Calculated properties

wurtzite GaN, H interstitial paired with a P-for-N substitution, spin state with total moment 1 μB for defect charge 0 and 0 μB for defect charge -1, metastable form of the defect at charge -1
functional: DFT (r2SCAN)
remark: one charge is never the lowest (negative U)
mass-weighted atomic displacement between the relaxed 0 and -1 charge states: 2.36 amu^½ Å
ΔR_max between charge states 0 and -1: 0.53 Å

H-terminated Si(100)-(2×1) with one H per dimer atom, reaction Si-H* + Al(acac)3 → Si-Al(acac)2* + Hacac (ligand exchange on a hydrogen-ended surface), 1.18 nm² supercell
functional: rev-vdW-DF2//r²SCAN+rVV10
remark: not checked against measurements; includes a rearrangement after desorption
volatile by-product desorption energy: -0.23 eV

polar orthorhombic (Pca21) HfO2 with Sr on 3.12% of the cation sites and compensating vacancies on 1.56% of the O sites, (001) film at +2% biaxial strain, one quasi-random Hf31SrO63 cell, lowest unconstrained path found for polarization reversal in 32 formula units
functional: DFT (PBEsol)
remark: not checked against measurements; the path passes a structure below both polar states; its saddle is one of uniform reversal
activation barrier for ferroelectric switching: 16.9 meV per formula unit

bare Pd(111), surface Pd atom (bonded to 9 Pd, and to C of the adsorbate; 0.1 Å above the adsorbate-free surface's top heavy atom; one of 4 alike) beside the adsorbed product of the step CoCp(CO)2 → Co(C5H5)(CO)* + CO*, coverage 0.95 per nm²
functional: r²SCAN+rVV10
remark: may be in another magnetic state; the product may have lower forms
lower end of the Pd–Pd bond-length range: 2.73 Å
maximum Pd–Pd bond length: 2.81 Å
distance from surface Pd to the bonded C atom of the adsorbate: 2.05 Å

amino-functionalized (001) facet of monoclinic-phase HfO2, carrying 3.8 NH2 bridges and 3.8 OH bridges per nm², surface Hf atom (bonded to 6 O; 1.7 Å below the adsorbate-free surface's top heavy atom) beside intact adsorbed Cl2, surface coverage 0.95 nm⁻²
functional: r²SCAN ΔSCF on r²SCAN+rVV10 geometries
remark: its lab check passed, but had no case like this; the surface is metastable, as it has a lower form; at best metastable, as a reacted form is lower; a bond of the surface opens; less sure for a transition metal in a compound
ΔE_B(Hf 4f7/2) relative to the substrate line: 0.08 eV
Hf 4f7/2 initial-state shift vs. the substrate line: -0.05 eV
final-state contribution to the Hf 4f7/2 core-level shift relative to the substrate peak: 0.13 eV

MgF2(110) surface, top Mg atom (originally bonded to 5 F) carrying 2 C2H5 (the surface has 2 F fewer), 1.58 nm² surface cell
functional: r²SCAN+rVV10
net Bader charge on the Mg atom: 1.75 e
Σq_Bader over the ligands: -1.60 e
displacement of the Mg atom away from the surface: 0.12 Å
minimum Mg-surface bond length: 1.98 Å
remaining surface coordination of the Mg atom, ligands excluded: 3

BH3 adsorbed on a (321) molybdenum surface already carrying 1.8 acetylacetonate groups per square nanometer, 1.67 nm² cell, acac: acetylacetonate
functional: r²SCAN+rVV10//rev-vdW-DF2
remark: the same calculation in rev-vdW-DF2 missed its lab check on clean surfaces; the layer has a lower arrangement that the search missed
adsorption energy E_ads (negative = bound): -3.27 eV

tetragonal HfSiO4 [I4_1/amd], Ge-for-Hf substitution, spin-polarized, total moment 1 μB at charge state -1 and 0 μB at charge state -2
functional: hybrid DFT (HSE06)
remark: one charge is never the lowest (negative U); such values missed their lab check
Franck–Condon shift d_FC in charge state -1, from the geometry of charge state -2: 1.27 eV
Huang-Rhys parameter for charge state -1, from the relaxed geometry of charge state -2: 32
effective phonon energy at charge -1, -1/-2 configuration coordinate: 33 meV
Franck–Condon shift d_FC in charge state -2, from the geometry of charge state -1: 1.52 eV
Huang-Rhys parameter for charge state -2, from the relaxed geometry of charge state -1: 44
effective phonon energy at charge -2, -1/-2 configuration coordinate: 30 meV

TaN [P-62m], B migration by the interstitial mechanism, at rest B takes a site of N and pushes that atom out, in the slowest direction, within the (001) plane
functional: r²SCAN+rVV10 + harmonic transition-state theory on rescaled r²SCAN geometries and vibrations
remark: not checked against measurements; one saddle of the network is mostly a move of host atoms, with an assumed prefactor; most of the impurity would be trapped at vacancies, so a measured diffusivity would be lower
log10 diffusivity (m²/s, T = 100 °C): -53.4
log10 diffusivity (m²/s, T = 400 °C): -32.7
log10 diffusivity (m²/s, T = 800 °C): -23.1
apparent activation energy of the diffusion coefficient at 400 °C: 3.44 eV
log10 D_0 (D_0 in m²/s, T = 400 °C): -7.0

anion-doped polar o-Hf0.5Zr0.5O2 with 1.56% of the anion sites occupied by C and 1.56% of the O sites vacant as charge compensation, relaxed lattice parameters and positions (zero stress), one Hf16Zr16CO62 SQS, no configurational averaging
functional: DFT (LDA)
remark: not checked against measurements
calculated band-gap energy (counting any defect levels): 2.51 eV

β-Si3N4(0001) surface with 6.0 NH2 and 6.0 NH groups per nm², etch step (*N)2(*NH)Si(NH2) + HF(g) + H2O(g) → (*N)2SiF(NH2)···*NH2 + H2O(g) (HF adding across the Si-N back bond (to *NH), with H2O as the proton's relay), 1.50 nm² surface cell
functional: rev-vdW-DF2//r²SCAN+rVV10
remark: r2SCAN+rVV10 missed its lab check on barriers; a better way to the gas may need less; a lower path may exist
max_(i<j) (E_j − E_i) along the reaction path, including desorption: 1.91 eV

Ir(PF3)4 on N/Ir(111) at an N precoverage of 3.7 atoms/nm², surface cell area 1.61 nm²
functional: r²SCAN+rVV10//rev-vdW-DF2
remark: the same calculation in rev-vdW-DF2 missed its lab check on clean surfaces; an adsorbed state may be short-lived
E_f (vs. Ir(s), HF(g), PH3(g), H2(g)): -9.88 eV

diamond-cubic Ge [Fd-3m], Cd on Ge's site, at the measured lattice, charge 0, spin 1, about C3v symmetry, nucleus: Ge with 4 Ge at 2.45 to 2.46 Å, 3.94 Å from the atom with the most spin, mean of 6 alike
functional: PBEsol on HSE06 geometries
remark: probably depends on the cell's size; sensitive to the k-mesh; the isotropic part lacks core polarization
isotropic ⁷³Ge hyperfine constant: -1.39 MHz
⁷³Ge dipolar hyperfine constant T (A∥ = a_iso + 2T): -0.81 MHz

bare Ag(111), ordered monolayer of the amine C10H6F17N (R-NH2 → RNH2*, R = 1H,1H,2H,2H-perfluorodecyl), 2.32 molecules per nm², 1 per cell
functional: rev-vdW-DF2
remark: not checked against measurements
average reaction energy per adsorbate (uncoated surface and gas as reference, negative = favourable): -1.25 eV
areal reaction energy ΔE/A (uncoated surface and gas as reference, ΔE < 0 favorable): -2.9 eV/nm²
substrate work function before coating: 4.77 eV

HfO2/SiO2 on Si(001), Si atom (bonded to 1 F at 1.60 Å, 1 O at 1.62 Å and 2 Si at 2.33 to 2.34 Å; bonded to the added F; 0.5 Å into the Si from the Si/SiO2 interface at the channel's lower face) at a Si dangling bond (backed by two Si and one O) with added F (charge 0; 0.1 Å into the amorphous SiO2 from the Si/SiO2 interface at the channel's lower face) in a stack
functional: PBEsol ΔSCF on HSE06 geometries
remark: atoms' shifts narrowly missed their lab check; one small model of the interface; the frozen core made Si's shifts 12% too large in test molecules
Si 2p binding energy shift with respect to the average in the interior of defect-free silicon: 1.72 eV
initial-state term of the Si 2p XPS chemical shift, measured from the mean peak position within the Si layer of the defect-free model: 0.96 eV
final-state contribution to the Si 2p core-level shift relative to the mean line inside defect-free Si: 0.76 eV

aniline adsorbed on GaAs(110), with one OH on each top Ga and one H on each top As, molecular adsorbate, areal density 0.74 nm⁻²
functional: r²SCAN+rVV10
remark: not checked against measurements; the clean slab may have lower forms; a bond of the surface opens
adsorption energy (negative if bound): -0.80 eV

m-ZrO2, Mg-for-Zr substitution paired with a Cl-for-O substitution, charge state -1, at the O site coordinated by 3 Zr at 2.05–2.16 Å
functional: DFT (r2SCAN)
remark: such values missed their lab check
average change in oxygen 1s binding energy from its perfect-crystal value for 2 atoms 2.2 Å from the defect center (initial-state approximation): -0.64 eV
ΔE_B(O 1s) w.r.t. perfect bulk (initial-state approx., 1 atom, 2.4 Å from defect center): -0.67 eV
ΔE_B(O 1s) w.r.t. perfect bulk (initial-state approx., 1 atom, 2.6 Å from defect center): -0.66 eV
ΔE_B(O 1s) w.r.t. perfect bulk (initial-state approx., 1 atom, 2.7 Å from defect center): -0.55 eV
ΔE_B(O 1s) w.r.t. perfect bulk (initial-state approx., 1 atom, 3.1 Å from defect center): -0.37 eV
ΔE_B(O 1s) w.r.t. perfect bulk (initial-state approx., 1 atom, 3.4 Å from defect center): -0.06 eV

cubic ScAl3 [Pm-3m], vacant Sc site paired with a F interstitial
functional: RPBE
remark: not checked against measurements
defect formation energy relative to the lowest-energy F site at the Al-rich limit where a native defect becomes spontaneous: 0.00 eV
defect formation energy relative to the lowest-energy F site at the Sc-rich limit where a native defect becomes spontaneous: 1.82 eV
defect formation energy relative to the lowest-energy F site, with chemical potentials halfway between their extremes: 0.33 eV

amorphous In-Zn-O with In:Zn = 1:5, O atom (bonded to 2 In and 2 Zn; 2.93 Å from the defect) at an O vacancy holding one H (charge +1; as H on metal; the missing O was bonded to 4 Zn; nearest metals Zn at 1.9 Å, Zn at 2.0 Å, Zn at 2.0 Å, Zn at 2.6 Å and In at 3.0 Å)
functional: HSE06 on r²SCAN geometries
remark: such values missed their lab check; a learned potential made the glass; the sign means little, as η is near 1
C_Q(¹⁷O): 2.86 MHz

wurtzite AlN [P6_3mc], interstitial N paired with a B-for-Al substitution, charge +2, spin 1/2, about Cs symmetry, nucleus: N with 1 N at 1.40 Å and 3 Al at 1.90 to 2.09 Å, 1.4 Å from the atom with the most spin
functional: DD-PBE0 on HSE06 geometries
a_iso(¹⁴N): 1.75 MHz
¹⁴N anisotropic hyperfine constant b (A∥ = a + 2b): 8.09 MHz
quadrupolar coupling constant C_Q for nitrogen-14: 5.28 MHz
Voronoi spin population of the atom: 0.140 electrons

interstitial H defect in the near-interface region of a SiO2/4H-SiC(11-20) stack, interface 1, site 1.5 Å inside 4H-SiC, bonding (1C, 1Si) at +1 and 2Si at -1
functional: TASK
remark: one site in one model; the same calculation in HSE06 missed its lab check
E_t − E_v (+1/-1), 4H-SiC: 1.68 eV

non-crystalline In–Ga–Zn oxide with [In]:[Ga]:[Zn] = 3:1:1, In atom (with a share of the trapped electrons; neighbours O at 2.09, 2.10 and 2.11 Å; nearest metal In at 2.74 Å; 1.82 Å from the defect) at an O vacancy (charge 0; the missing O was bonded to 3 In and 1 Zn; nearest metals In at 1.8 Å, In at 2.1 Å, Zn at 2.4 Å, In at 2.4 Å and Ga at 2.9 Å)
functional: HSE06 ΔSCF on r²SCAN geometries
remark: not checked against measurements; a learned potential made the glass
In 3d core-level shift (CLS) from the mean In binding energy in the pristine film: -0.06 eV

polar orthorhombic Hf0.5Zr0.5O2 with Ce substituting for 12.5% of the cations, (001) film, -2% biaxial strain, Hf14Zr14Ce4O64 SQS cell, homogeneous polarization switching via Pbcm with O crossing the cation planes
functional: DFT (r2SCAN)
remark: not checked against measurements
activation barrier for ferroelectric switching: 142.5 meV per formula unit
energy of the switched state relative to the initial state, with the dopant sites unchanged: 0.0 meV per formula unit
½ΔP on switching, c-axis component: 71.3 μC/cm2

SrTiO3 in the amorphous state, reaction Sr-O + H2 → Sr-H + H-O of one molecule with one Sr-O bond, bond length 2.47 Å, site chosen for a low product, attacked atom Sr (8 O), leaving atom O (1 Ti, 2 Sr, at 102° and 117° to the bond)
functional: PBE0-D3(BJ) on r²SCAN+rVV10 geometries
remark: a learned potential made the glass; reducing the cations instead may be far more favourable; the attacked bond doesn't fully break
calculated Γ-point band gap of the product supercell: 5.09 eV

Re(0001) with 5.7×10¹⁴ Cl/cm² on its terrace, etch step *ReO3 + *Cl → ReO3Cl(g) (the Re is an adatom, and takes Cl from the terrace), 1.05 nm² surface cell
functional: transition-state theory on RPBE//r²SCAN+rVV10
remark: not checked against measurements; a higher saddle may lie on the way; the products lie above the transition state
log10(k [s⁻¹]) of the activated step at 25 °C: -10.1
log10(k [s⁻¹]) of the activated step at 250 °C: -0.5
log10(k [s⁻¹]) of the activated step at 600 °C: 4.6

α-Al2O3, Au-for-Al substitution, spin-polarized, total moment 1 μB at charge state -1 and 0 μB at charge state -2
functional: DD-r²SCAN
mass-weighted atomic displacement between the relaxed -1 and -2 charge states: 6.20 amu^½ Å
ΔR_max between charge states -1 and -2: 0.42 Å

gaseous HfC10H27N3Si in the saturated vapor over solid Hf2(C6H15NSi)2(NMe2)4 (C6H15NSi has SMILES CC[Si]([N-2])(CC)CC), hypothetical P21/c molecular crystal with 2 formula units in the primitive cell, packing taken from the Ti analog
functional: r²SCAN+rVV10//rev-vdW-DF2
remark: the same calculation in rev-vdW-DF2 missed its lab check on differences between like compounds; melting and decomposition are ignored
equilibrium mole fraction at the temperature corresponding to a vapor pressure of 1 mmHg: 4e-26

rhombohedral AlLaO3 [R-3c], P-for-La substitution, using elemental reference phases for the atomic chemical potentials
functional: r²SCAN with HSE06 band edges
remark: not checked against measurements
formation energy for E_F in the middle of the band gap: 7.84 eV
ground-state defect charge for E_F − E_V = E_g/2: 0.00 e

zinc-blende CdS [F-43m], Pd on Cd's site
functional: DD-RSH-CAM
remark: less sure for a partly filled d or f shell; a charge may not be stable
(+2/+1) double donor level above the valence band: 0.58 eV
(+2/+1) double donor level below the conduction band: 2.10 eV
(+1/0) donor level above the valence band: 0.65 eV
(+1/0) donor level below the conduction band: 2.03 eV

ferroelectric o-phase (Pca21) Hf0.5Zr0.5O2 (001) layer between two grounded Ta-terminated TaN (111) contacts, 8 cation planes thick, ordered alloy, rock-salt TaN strained to fit the film, abrupt single-domain model, polarization counted from cubic fluorite, with 1/2 N added for each outermost cation at its top interface
functional: TASK on r²SCAN+rVV10 geometries
remark: not checked against measurements; an electrode reconstructed
difference in electron barrier height averaged over both contacts (upward minus downward polarisation): -0.43 eV

hydroxylated (101) face of α-cristobalite SiO2 with 4.9 OH nm⁻² present as single silanols, band of the O-H stretch of OH bonded to Si (one mode per cell) at the reacting site before the step O-SiMe3* + BCl3 → O-BCl2* + SiMe3Cl (earlier: SiMe3(NMe2) binds at O-H and loses NMe2 as HNMe2), cell area 1.6 nm²
functional: DFT (PBEsol)
remark: not checked against measurements; rough, from few k-points
IR intensity per cell summed over both in-plane directions: 240 km/mol

zinc blende InP [F-43m], Sb-for-In substitution, most favourable atomic arrangement for each defect charge
functional: DFT (r2SCAN)
relaxation volume for q = +2, E_F at the VBM: 6.5 Å3
charge-state +2 relaxation volume, Fermi level pinned to the conduction band edge: 33.9 Å3
∂E^f/∂ε_biax, (001) plane, tensile ε > 0, q = +2, E_F = VBM: -25 meV/%
dE^f/dε under [110] uniaxial tension, charge state +2, E_F = E_V: -13 meV/%